Computed values

[rVV10] Ge3S4Se2 (C2/m): E_form = -0.2 eV atom⁻¹
[PET-MAD-S 1.6 (machine-learned potential)] Na2 S3 Se1 Si1 Sr1 (Cm): Voigt–Reuss–Hill shear modulus = 19.71 GPa, Young's modulus (Voigt–Reuss–Hill average) = 48.20 GPa, VRH Poisson's ratio = 0.223, isotropic aggregate VP = 4.263 km s⁻¹, polycrystalline shear wave velocity = 2.546 km s⁻¹, Debye temperature ΘD from the average sound velocity = 295.0 K
[DFT-r2SCAN] Cd3ZnSe4 (P3m1): mass density = 5.464 g/cm³, average nearest-neighbour interatomic distance = 2.578 angstrom, cell length a = 4.244 angstrom, lattice parameter c = 14.00 angstrom, average distance from the Se site to its 4 nearest neighbors = 2.609 angstrom
[DFT-HSE06] Au1 Cs1 Pb1 Te2 (Cmme): theoretical band-gap energy = 1.0 eV
[r2SCAN+D3(BJ)] Ir1 La2 Pd1 (Amm2): volume per atom = 24 Å³/atom
[DFT (LDA)] Ge1 Ru3 Si2 (P4/mmm): density of states N(E) averaged over approximately EF ± 0.2 eV = 0.155 states/eV per atom
[DFT-PBEsol] Ag1 Cs1 Te1 (P4/nmm): hole effective mass (harmonic mean over directions) = 0.470 m₀
[PET-OMAD-S+D3(BJ) (machine-learned potential)] Bi1 Ca2 Mg1 Sb1 (Cmc2_1): Voigt–Reuss–Hill shear modulus = 28.11 GPa, Young's modulus (Voigt–Reuss–Hill average) = 68.06 GPa, VRH Poisson's ratio = 0.211, isotropic aggregate VP = 3.827 km s⁻¹, polycrystalline shear wave velocity = 2.317 km s⁻¹, Debye temperature ΘD from the average sound velocity = 252.3 K
[DFT-PBEsol] CuAg2C3N3S3 (Cm), +2.4% biaxial strain in the (001) plane: E_strained − E_unstrained = 3.546 meV per atom, average in-plane stress (tensile positive) = 1.161 GPa
[r2SCAN+D3(BJ)-ATM] Y2LuInO (P4/mmm): E_form = -1.6 eV atom⁻¹
[DFT-HSE06] Ni2 Pd1 Ru1 Si8 (P4/mmm) (remark: doubtful): density of states N(E) averaged over approximately EF ± 0.4 eV = 0.186 states/eV per atom
[PET-OMAD-S (machine-learned potential)] As3 Ga4 In1 P2 (R3m), at 3 GPa: minimum optical phonon frequency ω_min at the Γ point (imaginary modes negative) = 36.78 1/cm